Computed values

We ran r2SCAN on H_i (q = 0) in Al7Ni [C2/m, no. 12] (cell size N_atoms = 32) and found that its density of electronic states g(E) within roughly 0.4 eV on either side of the Fermi level is 0.332 states/eV per atom.

We ran LAK on NbO [Pm-3m, no. 221] and found that its density of electronic states g(E) within roughly 0.4 eV on either side of the Fermi level is 0.352 states/eV per atom.

We ran revPBE on C_N (next to 3 Nb and 3 Ta) in N6Nb2TaV3 [P-6m2, no. 187] (with 5.56% carbon) and found that its density of electronic states g(E) within roughly 0.4 eV on either side of the Fermi level is 0.252 states/eV per atom.

We ran PBE on Br_I (q = 0) in a sheet of BrC2IY2 (cell size N_atoms = 24) and found that its density of electronic states g(E) within roughly 0.4 eV on either side of the Fermi level is 0.271 states/eV per atom.

We ran GFN1-xTB (tight binding) on C_Si (q = 0) (site 1 of 3) in CSi [Imm2, no. 44] (cell size N_atoms = 30) and found that its density of electronic states g(E) within roughly 0.4 eV on either side of the Fermi level is 0.078 states/eV per atom.

When K_La in CaCu5-type LaNi5 [P6/mmm, no. 191] (with 16.7% potassium) is calculated with PBEsol, the density of electronic states g(E) within roughly 0.4 eV on either side of the Fermi level is 1.129 states/eV per atom, the spin polarization near E_F is -31.84 %, the total spin moment per cell is 8.904 μB and the maximum local spin moment is 0.357 μB.

We ran vdW-DF on N_C (next to 4 Nb and 2 Ta) in C2NbTa [P4/mmm, no. 123] (1 out of 16) and found that its density of electronic states g(E) within roughly 0.4 eV on either side of the Fermi level is 0.329 states/eV per atom.

We ran PBEsol on W_Ti in BeCo2Ti [Fm-3m, no. 225] (with 25% tungsten) (remark: doubtful) and found that its density of electronic states g(E) within roughly 0.4 eV on either side of the Fermi level is 0.508 states/eV per atom.